## Rh(CH₂CHCH₂)(CH₂CHCH)* → Rh(CH₂CHCH₂)* + CH₂CHCH* on the Al/Rh-terminated RhAl(110) surface with 11.9 preadsorbed Al atoms/nm², supercell area of 1.01 nm²
optB88-vdW//rev-vdW-DF2 results
remark: the same calculation in rev-vdW-DF2 missed its lab check on clean surfaces' barriers; DFT didn't follow the whole path
activation energy from the adsorbed reactant: 0.30 eV
reverse activation energy relative to the separately adsorbed products: 1.58 eV

## surface reaction MoF₆_ad → MoF₅_ad + F_ad on Si-terminated MoSi₂(112) (tetragonal phase) in the presence of 4.8 coadsorbed I per nm², supercell area of 1.24 nm²
r²SCAN+rVV10//rev-vdW-DF2 results
remark: the same calculation in rev-vdW-DF2 missed its lab check on clean surfaces' barriers; the surface itself rearranges; the layer rearranges into a higher form than its reference, and a lower one may exist; a ligand has nearly left the adsorbed molecule
activation energy from the adsorbed reactant: 0.27 eV

## the reaction AlH2F* → AlH2* + F* on Al/Ru-terminated RuAl(110)
RPBE//rev-vdW-DF2 results
remark: the top lies below the separated reactants or products
activation energy from the adsorbed reactant: 1.63 eV
ETS relative to the gas-phase reactant: -1.65 eV

## conversion of adsorbed N₂H₄ to adsorbed NH₂NH plus adsorbed hydrogen on Ru(0001) covered beforehand by 1.3 DMBD per nm², 1.59 nm² cell, dmbd: 2,3-dimethylbutadiene
rev-vdW-DF2 results
remark: this method missed its lab check on clean surfaces' barriers
activation energy from the adsorbed reactant: 0.85 eV
reverse activation energy relative to the separately adsorbed products: 1.60 eV

## the reaction SiH3CH3* → CH3* + SiH3* on Si-terminated CoSi2(111) precovered with 3.4 acac per nm², 1.49 nm² cell, acac: acetylacetonate
RPBE//rev-vdW-DF2 results
remark: the surface itself rearranges; the layer has a lower arrangement that the search missed; the layer rearranges into a higher form than its reference, and a lower one may exist; the barrier may be too low, as DFT didn't follow the whole path; the reactant is unbound in this method, so this means little
activation energy from the adsorbed reactant: 2.42 eV

## Ni(CH₂CHCH₂)₂(ads) → Ni(CH₂CHCH₂)(CH₂CHCH)(ads) + H(ads) on NiSi₂(111) (Si termination, I precoverage 5.2 nm⁻²), supercell area of 1.15 nm²
r²SCAN+rVV10//rev-vdW-DF2 results
remark: the same calculation in rev-vdW-DF2 missed its lab check on clean surfaces' barriers
activation energy from the adsorbed reactant: 0.87 eV
ETS relative to the gas-phase reactant: -1.20 eV
transition-state destabilisation relative to the clean surface, both energies referenced to the gas (positive = less stable): 0.59 eV

## the reaction CH3CH(CH3)OH* → CH3C(CH3)OH* + H* on Rh(111) precovered with 1.3 hfac per nm², 1.57 nm² cell, hfac: hexafluoroacetylacetonate
RPBE//rev-vdW-DF2 results
activation energy from the adsorbed reactant: 1.23 eV

## the reaction Al(CH2CHCH2)I2* → AlI2* + CH2CHCH2* on Al-terminated Ni2Al3(10-11)
r²SCAN+rVV10//rev-vdW-DF2 results
remark: the same calculation in rev-vdW-DF2 missed its lab check; the barrier may be too low, as DFT didn't follow the whole path
activation energy from the adsorbed reactant: 0.76 eV
ETS relative to the gas-phase reactant: -2.62 eV

## elementary step CHCO* + * → CHC* + O* on Ir(100)
RPBE//rev-vdW-DF2 results
activation energy from the adsorbed reactant: 1.78 eV

## the reaction Al(CH3)Cl2* → AlCl2* + CH3* on Al/Cu-terminated θ-CuAl2(101)
rev-vdW-DF2 results
remark: this method missed its lab check
activation energy from the adsorbed reactant: 0.55 eV
ETS relative to the gas-phase reactant: -0.86 eV

## reaction SiHCl3* → SiCl3* + H* on Si-terminated MnP-type RhSi(011) (axes b < a < c) precovered with 3.8 CH2CHCH2 per nm², supercell area of 1.58 nm²
r²SCAN+rVV10//rev-vdW-DF2 results
remark: the same calculation in rev-vdW-DF2 missed its lab check on clean surfaces' barriers; the layer has a lower arrangement that the search missed; the layer rearranges into a higher form than its reference, and a lower one may exist; further bonds break past the saddle
activation energy from the adsorbed reactant: 0.53 eV

## elementary step CF₃* + * → CF₂* + F* on Pt(111)
optB88-vdW//rev-vdW-DF2 results
remark: the same calculation in rev-vdW-DF2 missed its lab check
activation energy from the adsorbed reactant: 0.82 eV